DFT results

| Formula | Case | Method | Remark | Result |
|---|---|---|---|---|
| bare Ru(0001) | reaction Ru(EtCp)2 → C14H17Ru* + H* (by C-H scission; Ru(EtCp)2 = bis(ethylcyclopentadienyl)ruthenium) at a full inhibitor layer of chlorotrimethylsilane (bound by SiMe3Cl → SiC3H8Cl* + ½ H2; 1.9 per nm²), 1.57 nm² cell, gas at 10 Pa | transition-state theory on optB88-vdW//r2SCAN+rVV10 | not checked against measurements; an unconfirmed saddle; other bonds change too; the inhibitors move aside, over an unknown barrier; with estimated vibrations | log kb (base 10, backward reaction, s⁻¹) at 250 °C 12.3; log10 of the reaction probability at 250 °C 0.0 |
| an isolated pair of neutral F and In atoms | lowest electronic state found, spin-unrestricted | scalar-relativistic r2SCAN | - | ⟨S²⟩ at 0.5 Å 2.02; ⟨S²⟩ at 0.6 Å 2.01; ⟨S²⟩ at 0.7 Å 2.02; ⟨S²⟩ at 0.8 Å 2.02; ⟨S²⟩ at 0.9 Å 2.01; ⟨S²⟩ at 1 Å 2.00 |
| MFM capacitor at V = 0 (film: Pca21 HfO2 (111), both electrodes: MoN (0001) with N termination) | 6 cation planes thick, NiAs-type MoN strained to fit the film, abrupt single-domain model, polarization counted from cubic fluorite | LDA on r2SCAN+rVV10 geometries | not checked against measurements; the electrode is strained by up to 5.9%; an electrode reconstructed | electric field in the film perpendicular to the interfaces (positive in the polarisation direction) -1.2 MV/cm |
| Mo(110) with adsorbed SiF4 and no other surface species or termination layer | coverage 0.89 per nm², intact | vdW-DF2 | at best metastable, as a reacted form is lower in r2SCAN+rVV10 | shortest interfacial F-Mo bond, adsorbate F to substrate Mo 2.25 Å |
| gaseous Mo(O2CH)2 | name: bis(formato)molybdenum | r2SCAN-D4//ωB97X-D3(BJ) | not checked against measurements; a ground state's spin is unsure | adiabatic electron affinity (AEA) for forming the rearranged anion 0.74 eV; anion vertical detachment energy (after anion rearrangement) 2.89 eV |
| the reaction cyclo[CH2CH2CH2CH2CH]* → cyclo[CH2CH2CH2CHCH]* + H* on Si-terminated NbSi2(10-12) | - | optB88-vdW//rev-vdW-DF2 | the same calculation in rev-vdW-DF2 missed its lab check | transition-state energy relative to the adsorbed reactant 1.16 eV |
| the gas-phase reaction Si(tBu)(NMe2)3 → SiH(NMe2)3 + Me2C=CH2 | - | transition-state theory on ωB97M(2)//PBE0-D3(BJ) | not checked against measurements | log10 of the first-order rate coefficient at the high-pressure limit, in s⁻¹, at 200 °C -27.7; log10 of the first-order rate coefficient at the high-pressure limit, in s⁻¹, at 300 °C -20.7; log10 of the first-order rate coefficient at the high-pressure limit, in s⁻¹, at 400 °C -15.7 |
| Ge–Si oxidation by HO2⁻(aq) in SiGe modeled as the Ge(SiH3)3-SiH3 cluster | 3 further explicit waters, etchant at 1 mol/L, multistep oxidation | LC-ωPBE-D3(BJ)/SMD//B3LYP-D4 | this method missed its lab check; no saddle was found, so a constrained structure stands in for it | G_rel(TS2) at 25 °C (Ge–Si bond rupture, isolated reactants = 0) 32.2 kJ mol⁻¹ |